Calculated properties

BaSr2Au4 in Immm
functional: r²SCAN
elastic stiffness constant C44: 20.6 GPa
elastic stiffness constant C55: 15.7 GPa
elastic stiffness constant C66: 27.6 GPa

BaSmCuS₃ in Cmcm, orthorhombic
functional: r²SCAN
elastic stiffness constant C11: 121 GPa
elastic stiffness constant C12: 37.7 GPa
elastic stiffness constant C13: 23.8 GPa
elastic stiffness constant C22: 81.7 GPa
elastic stiffness constant C23: 33.0 GPa
elastic stiffness constant C33: 116 GPa

LaCoSi in P2₁/c, monoclinic
functional: r²SCAN
elastic stiffness constant C11: 109 GPa
elastic stiffness constant C12: 46.1 GPa
elastic stiffness constant C13: 55.5 GPa
elastic stiffness constant C22: 121 GPa
elastic stiffness constant C23: 60.8 GPa
elastic stiffness constant C33: 157 GPa

ScMn2Pt9 in P4/mmm
functional: r²SCAN
elastic stiffness constant C11: 312 GPa
elastic stiffness constant C12: 180 GPa
elastic stiffness constant C13: 179 GPa
elastic stiffness constant C33: 313 GPa
elastic stiffness constant C44: 111 GPa
elastic stiffness constant C66: 113 GPa

La₃Au₄Si₄ in Immm, orthorhombic
functional: r²SCAN
elastic stiffness constant C44: 56.2 GPa
elastic stiffness constant C55: 68.2 GPa
elastic stiffness constant C66: 48.4 GPa

Na₂Cu₄S₃ in C2/m, monoclinic
functional: r²SCAN
elastic stiffness constant C11: 69.1 GPa
elastic stiffness constant C12: 39.2 GPa
elastic stiffness constant C13: 40.9 GPa
elastic stiffness constant C22: 125 GPa
elastic stiffness constant C23: 32.3 GPa
elastic stiffness constant C33: 94.2 GPa

Sc₄MgRh₃ in P4/mmm, tetragonal
functional: r²SCAN
elastic stiffness constant C11: 165 GPa
elastic stiffness constant C12: 84.9 GPa
elastic stiffness constant C13: 98.0 GPa
elastic stiffness constant C33: 130 GPa
elastic stiffness constant C44: 50.3 GPa
elastic stiffness constant C66: 26.6 GPa

Ta₈W in I4/mmm, tetragonal
functional: r²SCAN
elastic stiffness constant C11: 305 GPa
elastic stiffness constant C12: 165 GPa
elastic stiffness constant C13: 167 GPa
elastic stiffness constant C33: 312 GPa
elastic stiffness constant C44: 74.5 GPa
elastic stiffness constant C66: 78.2 GPa